Computed values

GeSiCSn in R3m by rev-vdW-DF2 -> DOS within ~0.2 eV of EF 0.209 states/eV per atom